In2CuAu (Amm2, no. 38) by DFT-LDA (remark: doubtful) => average band velocity magnitude at E_F 10.16 10⁵ m/s
Ag3Cu (P4/mmm, no. 123) by r2SCAN+rVV10 (remark: doubtful) => average band velocity magnitude at E_F 10.48 10⁵ m/s
TiSi (P4/mmm), on the lattice of TiAl by rev-vdW-DF2 (remark: doubtful) => average band velocity magnitude at E_F 4.246 10⁵ m/s
TiTaWRh (F-43m, no. 216) by DFT (PBEsol) => average band velocity magnitude at E_F 3.849 10⁵ m/s, direction-averaged Drude plasma frequency 3.425 eV, product of resistivity and electron mean free path, averaged over directions 19.87 10⁻¹⁶ Ω m²
Cd2PtAg (P4/mmm, no. 123), on the lattice of Mg2PtAg by r2SCAN-L (remark: doubtful) => average band velocity magnitude at E_F 7.928 10⁵ m/s
Ru2SiP (P4/mmm, no. 123) by SCAN (remark: doubtful) => average band velocity magnitude at E_F 5.294 10⁵ m/s
RhPtZnCd (Pmmm, no. 47), on the lattice of RhPtZnIn by hybrid DFT (HSE06) (remark: doubtful) => average band velocity magnitude at E_F 6.810 10⁵ m/s
BaSrPdZn (R3m, no. 160) by mBEEF (remark: doubtful) => average band velocity magnitude at E_F 3.437 10⁵ m/s